When hole carriers in triclinic C4H9NaO7 in P-1 is calculated with r2SCAN with spin–orbit coupling (remark: The holes are so heavy that they may hop rather than move in bands, which the calculation assumes), the thermopower S with 1e+18 carriers/cm³ at 300 K is 793 μV/K, the thermopower S with 1e+19 carriers/cm³ at 300 K is 595 μV/K, the thermopower S with 1e+20 carriers/cm³ at 300 K is 396 μV/K and the thermopower S with 1e+21 carriers/cm³ at 300 K is 191 μV/K.
We ran r2SCAN with spin–orbit coupling on CB electrons in orthorhombic Sr2SiO4 in Fddd and found that its thermopower S with 1e+18 carriers/cm³ at 300 K is -388 μV/K, its thermopower S with 1e+19 carriers/cm³ at 300 K is -198 μV/K and its thermopower S with 1e+20 carriers/cm³ at 300 K is -61 μV/K.
We ran r2SCAN with spin–orbit coupling on electrons in InSnSe3 in P-1 (remark: The undoped crystal's own electrons and holes change the coefficient by 10 μV/K or more up to 10²¹ per cm³ at 300 K, up to 10²¹ at 600 K and up to 10²¹ at 900 K, and the second set's often at heavier doping and lower temperature too. Those values, of which some even have their sign reversed, hang on the overlap, and on giving electrons and holes the same relaxation time. r2SCAN can close a real gap. HSE06 gives these bands no gap) and found that its thermopower S with 1e+18 carriers/cm³ at 300 K is 0 μV/K, its thermopower S with 1e+19 carriers/cm³ at 300 K is 1 μV/K, its thermopower S with 1e+20 carriers/cm³ at 300 K is 1 μV/K and its thermopower S with 1e+21 carriers/cm³ at 300 K is 5 μV/K.
We ran r2SCAN with spin–orbit coupling on hole carriers in tetragonal Zr2Ni2AlSb in I-42d (remark: The undoped crystal's own electrons and holes change the coefficient by 10 μV/K or more up to 10¹⁹ per cm³ at 600 K and up to 10²⁰ at 900 K, and the second set's often at heavier doping and lower temperature too. Those values, of which some even have their sign reversed, hang on the gap, and on giving electrons and holes the same relaxation time. HSE06 gives these bands a gap of 0.71 eV) and found that its thermopower S with 1e+18 carriers/cm³ at 300 K is 691 μV/K, its thermopower S with 1e+19 carriers/cm³ at 300 K is 493 μV/K, its thermopower S with 1e+20 carriers/cm³ at 300 K is 301 μV/K and its thermopower S with 1e+21 carriers/cm³ at 300 K is 135 μV/K.